Simulation summary

an O vacancy near the interface of Al2O3 on GaN(0001), 1.1 Å into the amorphous Al2O3 from interface 2, the N face, (000-1), of GaN against Al2O3 | r²SCAN (remark: one site in one model; shallow levels aren't counted; a nearby site is lower; a lower state of another sort isn't counted; the defect moves or rebonds away from this site; a lower structure may be missing) | equilibrium charge state with EF = E_VBM of GaN 2 e | equilibrium charge state with EF at the conduction band edge of GaN 0.00 e